Task: estimate the r2SCAN+rVV10 result for Rb4Sc3PuTe8 (R-3m).
Answer: energy above the ground-state hull 10 meV per atom, cohesive energy 3.94 eV per atom, ρ_calc 5.18 g/cm^3 and formation energy with SOC -1.447 eV per atom

Task: estimate the DFT-r2SCAN result for Ni20Sn3B6 (Fm-3m).
Answer: real part of the dielectric constant at a wavelength of 633 nm -3.1 and imaginary part of the dielectric constant at a wavelength of 633 nm 16

Task: estimate the r2SCAN with spin–orbit coupling result for Cs2LiP (Cmcm).
Answer: hole-band spin splitting 0.00 meV, linear-in-k valence-band spin-splitting parameter 0.00 eV Å, spin splitting of the conduction band 0.00 meV and CB spin-splitting coefficient α 0.00 eV Å

Q: What does DFT-r2SCAN give for Cs3AlGe2O7 (C2/c)?
A: The shear modulus μ is 13.8 GPa, the Young modulus is 36.4 GPa, the Poisson's ratio is 0.32, the ρ_calc is 4.42 g/cm^3, the B is 32.7 GPa and the elastic anisotropy index Aᵁ is 1.6.

Q: What does r2SCAN+U give for CeWO4Br (Pc)?
A: The E_VBM − E_VBM(opposite spin) is 0.81 eV and the energy separation between the spin-up and spin-down conduction band minima is 0.02 eV.

Task: estimate the r2SCAN+U result for BaMo2O2(P2O7)2 (P2_1/c).
Answer: electron effective mass perpendicular to the bc plane 3.2 mₑ and conduction-band effective mass along c 8.0 mₑ

Q: What does DFT-HSE06 give for SrCaCuO2Cl2 (I4mm)?
A: The computed smallest direct band-gap energy E_g,dir is 3.69 eV.

Task: estimate the DFT-r2SCAN result for CaCu2Ge2 (P4/nmm).
Answer: ΔE_f -0.37 eV per atom

Task: estimate the r2SCAN+rVV10 result for Cs3Tl3SrI8 (R-3m).
Answer: average QTAIM atomic volume of Cs 41.0 Å3, average QTAIM atomic volume of Tl 34.6 Å3, average QTAIM atomic volume of Sr 20.8 Å3 and average QTAIM atomic volume of I 56.4 Å3

Task: estimate the r2SCAN+rVV10 result for La6Ru2PdBr3 (C2/m).
Answer: ω_p 2.35 eV, Fermi velocity v_F (rms) 4.08 ×10⁵ m/s, electrical resistivity times electron MFP 38.5 ×10⁻¹⁶ Ω m², lowest Drude plasma frequency 0.78 eV, maximum plasma frequency 3.16 eV and best-axis ρλ 21.8 ×10⁻¹⁶ Ω m²

Q: What does DFT-r2SCAN give for Hf3Al7 (C2/m)?
A: The average partial charge on hafnium by Bader partitioning is 0.70 e and the average partial charge on aluminum by Bader partitioning is -0.30 e.

Task: estimate the r2SCAN+rVV10 result for PbInCl3 (R-3).
Answer: average partial charge on lead by Bader partitioning 1.32 e, average partial charge on indium by Bader partitioning 0.79 e and average partial charge on chlorine by Bader partitioning -0.70 e

Task: estimate the DFT-r2SCAN result for HfNiAu (I4mm).
Answer: Hf 5d orbital occupancy per atom 3.2, centre of gravity of the occupied Hf 5d states with respect to the Fermi energy -2.95 eV, Ni 3d orbital occupancy per atom 8.9, centre of gravity of the occupied Ni 3d states with respect to the Fermi energy -1.75 eV, Au 5d orbital occupancy per atom 9.5 and centre of gravity of the occupied Au 5d states with respect to the Fermi energy -5.55 eV

Q: What does DFT-r2SCAN give for Pd5AgSi (P4/mmm)?
A: The ΔE_f is -0.35 eV per atom.

Q: What does DFT-r2SCAN give for BaPt2SnSb (P2_1/m)?
A: The average partial charge on barium by Bader partitioning is 1.31 e, the average partial charge on platinum by Bader partitioning is -1.07 e, the average partial charge on tin by Bader partitioning is 0.51 e and the average partial charge on antimony by Bader partitioning is 0.33 e.

Q: What does DFT-r2SCAN give for AlRuIrO6 (P-31c)?
A: The V/N is 9.8 Å³ per atom.

Task: estimate the r2SCAN shifted to the HSE06 gap result for CaCd2F6 (P4_2/mnm).
Answer: n_⊥c (λ = 589 nm) 1.48 and index of refraction along c at a wavelength of 589 nm 1.51

Task: estimate the r2SCAN+U+rVV10 result for PbSnVCl6 (P-31c).
Answer: V/N 27.2 Å³ per atom

Task: estimate the DFT-r2SCAN result for NbFeIrGa (F-43m).
Answer: wavelength at the reflectance minimum 510 nm and dip reflectivity R_dip 48 %

Q: What does DFT-r2SCAN give for Pd4Au3Sn2 (C2/m)?
A: The V/N is 17.0 Å³ per atom.

Q: What does DFT-r2SCAN give for SrMgRu2Ge2 (P4mm)?
A: The C11 is 163 GPa, the C12 is 43.8 GPa, the C13 is 41.0 GPa, the C33 is 73.8 GPa, the C44 is 25.7 GPa and the C66 is 71.7 GPa.

Q: What does DFT-r2SCAN give for Zr7Ta (Fm-3m)?
A: The unscreened free-carrier plasma energy ħω_p is 6.36 eV, the lowest plasmon energy is 8.24 eV, the −ε_1/ε_2 at 633 nm is 0.36, the solar energy absorption of an opaque layer is 36 %, the daylight transmission at 10 nm thickness is 25 % and the interband ε_2 averaged over 800–2500 nm is 28.

Task: estimate the DFT-r2SCAN result for beta-zinc tetraborate.
Answer: ΔE_f -2.42 eV per atom

Q: What does DFT-HSE06 give for Li3MnH7 (Cm)?
A: The computed energy band gap is 2.82 eV.